According to PBEsol, full-Heusler LiRhGa2 has a ρ_calc of 7.742 g/cm^3, a mean NN distance of 2.590 angstrom, a cell length a of 5.980 angstrom and a ⟨d⟩ from the Rh site to its 8 NNs of 2.590 angstrom. In experiments on it, a = 6.007 Å (filled CaF2 type).
At the r2SCAN level, RbAu4Tl6 (P-6m2) shows a ρ_calc of 11.88 g/cm^3, a mean NN distance of 3.013 angstrom, a cell length a of 8.379 angstrom, a lattice constant c of 4.829 angstrom and an average first-shell bond length around the Tl site of 3.207 angstrom.
According to PBE, Mg3BIn (Pm-3m) has a ρ_calc of 3.285 g/cm^3, a mean NN distance of 2.516 angstrom, a cell length a of 4.647 angstrom and a ⟨d⟩ from the Mg site to its 2 NNs of 2.324 angstrom.
According to rev-vdW-DF2, In3Ag5O4 (Cm) has a ρ_calc of 6.809 g/cm^3, a mean NN distance of 2.107 angstrom, a cell length a of 6.518 angstrom, a b lattice parameter of 6.759 angstrom, a lattice constant c of 10.54 angstrom and a β (conventional cell) of 95.42 degrees.
According to rVV10, rock-salt GeSe (Fm-3m) has a ρ_calc of 5.333 g/cm^3, a mean NN distance of 2.869 angstrom, a cell length a of 5.737 angstrom and a minimum distance from Ge to any other atom of 2.869 angstrom. In the lab, GeSe (Fm-3m) shows a = 5.73 Å (high-temperature cubic B1). In the lab, GeSe (orthorhombic, Pnma) shows a density of 5.6 g/cm³ (298 K).
According to PBEsol, YNbO4 (I-4m2) has a ρ_calc of 4.682 g/cm^3, a mean NN distance of 2.007 angstrom, a cell length a of 3.992 angstrom, a lattice constant c of 10.94 angstrom and a ⟨d⟩ from the Y site to its 6 NNs of 2.247 angstrom. As measured, YNbO4 (C2/c) has a density of 5.52 g/cm³.
According to PBE, RhPt2Ni (P3m1) has a ρ_calc of 15.96 g/cm^3, a mean NN distance of 2.625 angstrom, a cell length a of 2.730 angstrom, a lattice constant c of 8.896 angstrom and a ⟨d⟩ from the Pt site to its 12 NNs of 2.772 angstrom.
According to PBEsol, Hf4CN2 (Cmme) has a ρ_calc of 13.49 g/cm^3, a mean NN distance of 2.220 angstrom, a cell length a of 6.390 angstrom, a b lattice parameter of 9.093 angstrom and a lattice constant c of 6.388 angstrom.
At the r2SCAN level, Ca2SrTi3O9 (Amm2) shows a ρ_calc of 4.313 g/cm^3, a mean NN distance of 2.016 angstrom, a cell length a of 3.872 angstrom, a b lattice parameter of 16.45 angstrom, a lattice constant c of 5.504 angstrom and a ⟨d⟩ from the Ca site to its 12 NNs of 2.746 angstrom.
According to r2SCAN, GeIn2S2Te2 (I-4m2) has a ρ_calc of 5.538 g/cm^3, a mean NN distance of 2.769 angstrom, a cell length a of 5.672 angstrom, a lattice constant c of 11.59 angstrom and a ⟨d⟩ from the In site to its 6 NNs of 2.820 angstrom.
According to PBE, ordered Sn0.5Si0.5O2 (Pmn21) has a ρ_calc of 5.700 g/cm^3, a mean NN distance of 1.875 angstrom, a cell length a of 2.987 angstrom, a b lattice parameter of 9.188 angstrom, a lattice constant c of 4.475 angstrom and a ⟨d⟩ from the Sn site to its 6 NNs of 2.056 angstrom.
According to PBE, CdHg4S4Te (R3m) has a ρ_calc of 6.783 g/cm^3, a mean NN distance of 2.614 angstrom, a cell length a of 4.322 angstrom, a lattice constant c of 53.16 angstrom and a ⟨d⟩ from the Hg site to its 4 NNs of 2.668 angstrom.